First-principles data

Ti3Ag (P4/nmm, #129), (100) surface plane, film thickness 4.3 Å; HSE03 (remark: doubtful: it includes the strain energy of another functional's geometry); surface energy per unit area 1.83 J m-2
rhombohedral LiNbO3 (R3c, #161); PBEsol+DMFT; max. long-lived d moment (PM state) 0.051 μ_B; largest unscreened (instantaneous) d-shell local moment 1.359 μ_B
ε-Fe, Ti_{Fe} defect, sublattice concentration 1/36; GAM (remark: doubtful: it includes the strain energy of another functional's geometry); ΔE_sub -6.36 eV
brownmillerite Ba2In2O5, Si_{In} defect (6-fold site), sublattice concentration 1/8; PET-MAD-S 1.6 (machine-learned potential); ΔE_sub -1.85 eV
Ru4Pt3 (I4/mmm, #139), (110) surface plane, film thickness 7.6 Å; PET-MAD-S 1.6 (machine-learned potential); surface energy per unit area 2.75 J m-2
Pd2Ni (I4/mmm, #139), (100) surface plane, film thickness 6.8 Å; r2SCAN; work function φ 4.36 eV
Rb2Ag2ZrSe2Te2 (C2, #5); HSE06; unit cell dimension a 6.450 Å; b-axis length 14.56 Å; c-axis lattice parameter 6.437 Å
chalcopyrite CuBSe2 (I-42d), (110) surface, 5.6 Å film; TASK; ionisation energy 5.27 eV
CsRbAs3 (Fmmm, #69); r2SCAN; computed bandgap 0.63 eV
YPd5Ga (P4/mmm, #123), neutral Ga_{i} defect, calculated in a cell of 28 atoms; optB88-vdW; average DOS within approximately ±0.4 eV of the Fermi level 0.232 states/eV per atom
Ca6ZnAl (C2/m, #12), neutral V_{Ca} defect (13-fold site), relative to the pure elements, supercell of 32 atoms; WC (remark: doubtful: it includes the strain energy of another functional's geometry); ΔEf 2.19 eV
MoCu3Se4 (P-43m, #215), Cl_{Se} defect, sublattice concentration 1/16; PBEsol; average DOS within approximately ±0.4 eV of the Fermi level 0.753 states/eV per atom
Pb3Cd2S5 (C2/m, #12), Ga_{Pb} defect (site 1 of 2), sublattice concentration 1/9; HSE06 (remark: doubtful: it includes the strain energy of another functional's geometry); ΔE_sub 1.06 eV
Sc3Ga2N5, (001) film, about 8 Å thick ({110} on the underlying cubic axes), with Sb for the outermost N; MVS; average DOS within approximately ±0.2 eV of the Fermi level 0.468 states/eV per atom
Cs2TiClBr5 (I4mm, #107); HISS+SOC; computed bandgap 3.24 eV
Au8Cu (I4/mmm, #139), neutral Cu_{Au} defect (next to 10 Au and 2 Cu), 27-site supercell, μ_Cu at the Cu-rich limit; HSE06 (remark: doubtful: it includes the strain energy of another functional's geometry); ΔEf -0.12 eV
CoPSe (P213, #198), (001) surface plane, film thickness 11.0 Å; r2SCAN+rVV10; surface energy per unit area 1.41 J m-2
Ni3In (Pm-3m), Sn substituting for Ni, 1 in 24; PBEsol; average DOS within approximately ±0.4 eV of the Fermi level 1.163 states/eV per atom; spin polarization P close to the Fermi level -1.31 %; maximum site-projected spin moment 0.027 μ_B
12R-Ba4CeMn3O12; TASK (remark: not the ground state); maximum site-projected spin moment 3.028 μ_B
Ru2CoCuAl2 (P4/mmm, #123); MACE-MPA-0 (machine-learned potential); cell volume per atom 12.8 Å³/atom
Mg2LaSi2 (I4/mmm); SG4; average DOS within approximately ±0.4 eV of the Fermi level 0.442 states/eV per atom
Mn5ZnGa2 (I4/mmm, #139), (100) surface plane, film thickness 5.6 Å; r2SCAN; net magnetic moment μ 2.38 μ_B/atom
Ta2Mo3CrC6 (P3m1, #156), B_{C} defect (site 1 of 6), sublattice concentration 1/24; HSE06; ΔE_sub 1.18 eV
Ti6C3SO (C2, #5); MACE-MPA-0 (machine-learned potential); cell volume per atom 11.9 Å³/atom
Mg3WRh4 (I4/mmm, #139), (100) surface plane, film thickness 8.7 Å; MACE-MPA-0 (machine-learned potential); surface energy per unit area 1.54 J m-2
Ba2AuSb, (110) film, about 12 Å thick (on the ordered crystal's own axes); sX-LDA; computed smallest direct gap 0.744 eV
Ga2AlPAs2 (Imm2, #44); PET-OMat-S (machine-learned potential); incompressibility 67 GPa
Sc2V2AsP3O16 (Cm, #8); GW (G0W0 from r2SCAN); computed bandgap 3.12 eV
CoAsO4 (C2/m); TASK (remark: doubtful); directionally averaged hole effective mass (harmonic mean) 5.023 m₀
FeBi2HfO6 (P21/c, #14), (010) surface plane, film thickness 6.0 Å; AM05; net magnetic moment μ 0.40 μ_B/atom
CuCd2GaS4 (Cm, #8), Sn_{Ga} defect, sublattice concentration 1/4; BEEF-vdW (remark: doubtful: it includes the strain energy of another functional's geometry); ΔE_sub 1.02 eV
Ag2TcI6 (R-3, #148); r2SCAN+rVV10; computed bandgap 0.00 eV